Compound & Theory & Remark & Rate per path of exchange with a surface atom (25 °C) [s⁻¹] & Rate per path of exchange with a surface atom (100 °C) [s⁻¹] & Rate per path of exchange with a surface atom (250 °C) [s⁻¹] & Rate per path of exchange with a surface atom (400 °C) [s⁻¹] \\
\hline
a single Cu adatom on Cu(111) with Pb in a quarter of its top layer & transition-state theory on PBEsol with r2SCAN+rVV10's prefactor & not checked against measurements; the added element's arrangement is assumed; the prefactor is assumed, and may be tenfold off & 4.6e-05 & 0.11 & 730 & 98000 \\
single Ru adatom on Mo(110) with Mg in a quarter of its top layer & transition-state theory on r2SCAN+rVV10 & not checked against measurements; the added element's arrangement is assumed; the prefactor is assumed, and may be tenfold off & 3.3e-17 & 2.1e-11 & 8.5e-05 & 0.39 \\
single Mo adatom on Co(0001) with Bi in a quarter of its top layer & transition-state theory on RPBE & not checked against measurements; the adatom is metastable, as it's lower once it enters or rearranges the surface; the added element's arrangement is assumed; the prefactor is assumed, and may be tenfold off & 2.4e+07 & 2.4e+08 & 3.3e+09 & 1.4e+10 \\
a single Mo adatom on one layer of pseudomorphic Pt on W(110) & transition-state theory on r2SCAN+rVV10 & not checked against measurements; a lower route may have been missed; functionals disagree on its spin; the added element's arrangement is assumed; the prefactor is assumed, and may be tenfold off & 0.00098 & 1.4 & 5600 & 550000 \\
a single Ru adatom on Ir(100) & transition-state theory on r2SCAN+rVV10 & this method missed its lab check on barriers; the prefactor is assumed, and may be tenfold off & 0.00026 & 0.43 & 2100 & 230000 \\
single W adatom on a 1-ML pseudomorphic Ti overlayer on Ta(110) & transition-state theory on PBEsol & not checked against measurements; the program warned about an electronic state; the added element's arrangement is assumed; the prefactor is assumed, and may be tenfold off & 1700 & 130000 & 1.8e+07 & 2.8e+08 \\
lone Cu adatom on a coherently strained 2 ML Cu overlayer on Ru(0001) & transition-state theory on RPBE with r2SCAN+rVV10's prefactor & not checked against measurements; the added element's arrangement is assumed; the prefactor is assumed, and may be tenfold off & 0.050 & 28 & 37000 & 2e+06 \\
single Rh adatom on the Rh_0.75Pb_0.25 surface alloy on Rh(111) (alloyed in the top layer only) & transition-state theory on RPBE with PBEsol's prefactor & not checked against measurements; the added element's arrangement is assumed; the prefactor is assumed, and may be tenfold off & 0.00013 & 0.20 & 840 & 86000 \\